BN (F-43m), N on B's site, charge -1, spin 1/2, about Cs symmetry, nucleus: B with 4 N at 1.54 to 1.56 Å, 4.23 Å from the atom with the most spin, mean of 2 alike by PBEsol on HSE06 geometries => a$_{iso}$(¹¹B) 2.94 MHz, ¹¹B anisotropic hyperfine constant b (A∥ = a + 2b) 0.90 MHz, e²qQ/h for ¹¹B 0.17 MHz, atomic spin population (Voronoi partitioning) 0.004 electrons